Simulation summary

## cubic nitrogen dioxide
MACE-MPA-0+D3(BJ) (machine-learned potential) results
shear modulus (Hill average): 5.62 GPa
Young's modulus (Hill average): 14.31 GPa
elastic constant C11: 17.91 GPa
elastic constant C12: 6.83 GPa
elastic constant C44: 5.67 GPa
Poisson's ratio (Hill average): 0.274

## Ti3SbTe6 (R-3)
PET-OMat-S (machine-learned potential) results
shear modulus (Hill average): 13.38 GPa
Young's modulus (Hill average): 35.38 GPa
elastic constant C11: 63.88 GPa
elastic constant C12: 19.32 GPa
elastic constant C13: 21.88 GPa
elastic constant C33: 46.39 GPa

## AgAlSiTe4 (I-4)
PET-OMAD-S (machine-learned potential) results
shear modulus (Hill average): 19.26 GPa
Young's modulus (Hill average): 48.24 GPa
elastic constant C11: 45.74 GPa
elastic constant C12: 22.50 GPa
elastic constant C13: 25.88 GPa
elastic constant C33: 54.20 GPa

## Mg2TiPN4 (Fmm2)
MACE-MPA-0 (machine-learned potential) results
shear modulus (Hill average): 62.78 GPa
Young's modulus (Hill average): 163.6 GPa
highest zone-centre vibration of the computed cell: 723.1 cm⁻¹
Poisson's ratio (Hill average): 0.303
longitudinal speed of sound in a polycrystal: 8.235 km/s
transverse speed of sound in a polycrystal: 4.376 km/s

## ordered Al0.8Ga0.2As (I-4)
GFN1-xTB (tight binding) results
shear modulus (Hill average): 28.24 GPa
Young's modulus (Hill average): 73.96 GPa
Poisson's ratio (Hill average): 0.310
Vickers hardness (empirical estimate): 4.264 GPa
longitudinal speed of sound in a polycrystal: 4.971 km/s
transverse speed of sound in a polycrystal: 2.610 km/s

## neptunium antimonide (NpSb) (P4/mmm)
PET-OMat-S (machine-learned potential) results
shear modulus (Hill average): 23.24 GPa
Young's modulus (Hill average): 62.32 GPa
elastic constant C11: 88.56 GPa
elastic constant C12: 47.61 GPa
elastic constant C13: 56.88 GPa
elastic constant C33: 89.81 GPa

## ordered Hf0.25Ti0.75S2 (C2/m)
GFN1-xTB (tight binding) results
shear modulus (Hill average): 47.06 GPa
Young's modulus (Hill average): 110.4 GPa
Poisson's ratio (Hill average): 0.173
longitudinal speed of sound in a polycrystal: 5.240 km/s
transverse speed of sound in a polycrystal: 3.296 km/s
elastic Debye temperature: 408.6 K

## Ga4Al3P4As3 (Imm2)
DFT-PBEsol results
shear modulus (Hill average): 45.87 GPa
Young's modulus (Hill average): 115.3 GPa
Poisson's ratio (Hill average): 0.257
Vickers hardness (empirical estimate): 6.927 GPa
longitudinal speed of sound in a polycrystal: 5.962 km/s

## Cd3Be5Te8 (R3m)
PET-MAD-S 1.6 (machine-learned potential) results
shear modulus (Hill average): 23.72 GPa
Young's modulus (Hill average): 60.79 GPa
elastic constant C11: 77.27 GPa
elastic constant C12: 26.51 GPa
elastic constant C13: 26.65 GPa
elastic constant C33: 107.3 GPa

## ZrIr7 (Fm-3m)
GFN1-xTB (tight binding) results
shear modulus (Hill average): 94.64 GPa
Young's modulus (Hill average): 240.4 GPa
elastic constant C11: 271.2 GPa
elastic constant C12: 125.4 GPa
elastic constant C44: 112.7 GPa
Poisson's ratio (Hill average): 0.270

## Si3CO8 (C2)
DFT-PBEsol results
shear modulus (Hill average): 24.75 GPa
Young's modulus (Hill average): 65.04 GPa
Poisson's ratio (Hill average): 0.314
longitudinal speed of sound in a polycrystal: 6.447 km/s
transverse speed of sound in a polycrystal: 3.359 km/s

## MgSnCSe (Aem2)
MACE-MPA-0 (machine-learned potential) results
shear modulus (Hill average): 28.46 GPa
Young's modulus (Hill average): 75.07 GPa
highest zone-centre vibration of the computed cell: 617.6 cm⁻¹
energy relative to the I212121 order: 42.71 meV/atom
Poisson's ratio (Hill average): 0.319
longitudinal speed of sound in a polycrystal: 4.778 km/s

## ordered ZnS0.75Se0.25 (P-4m2)
DFT-r2SCAN results
shear modulus (Hill average): 34.89 GPa
Young's modulus (Hill average): 90.83 GPa
elastic constant C11: 132.7 GPa
elastic constant C12: 34.64 GPa
elastic constant C13: 62.18 GPa

## HfCuSn (Pnma)
SevenNet-0 (machine-learned potential) results
shear modulus (Hill average): 18.54 GPa
Young's modulus (Hill average): 52.64 GPa
Poisson's ratio (Hill average): 0.420
longitudinal speed of sound in a polycrystal: 3.528 km/s
transverse speed of sound in a polycrystal: 1.313 km/s
elastic Debye temperature: 167.6 K

## In4AlP3Sb2 (Imm2), on the lattice of In4AlAs3Sb2
DFT-PBEsol results
shear modulus (Hill average): 26.86 GPa
Young's modulus (Hill average): 66.58 GPa
Poisson's ratio (Hill average): 0.239
longitudinal speed of sound in a polycrystal: 4.115 km/s
transverse speed of sound in a polycrystal: 2.409 km/s
elastic Debye temperature: 257.3 K

## Ta3Si (I-4)
PET-MAD-S 1.6 (machine-learned potential) results
shear modulus (Hill average): 79.19 GPa
Young's modulus (Hill average): 206.5 GPa
elastic constant C11: 256.5 GPa
elastic constant C12: 150.2 GPa
elastic constant C13: 111.9 GPa
elastic constant C33: 317.4 GPa